Calculated properties

r²SCAN predicts that orthorhombic Ba-In compound BaIn (space group #63) has a reflectivity (450 nm) of 57 %, a reflectivity (550 nm) of 53 %, a reflectivity (633 nm) of 50 % and a reflectivity (650 nm) of 50 %.

r²SCAN predicts that orthorhombic Y-Ga-Al compound Y3Ga4Al4 (space group #71) has a reflectivity (450 nm) of 61 %, a reflectivity (550 nm) of 58 %, a reflectivity (633 nm) of 57 % and a reflectivity (650 nm) of 56 %.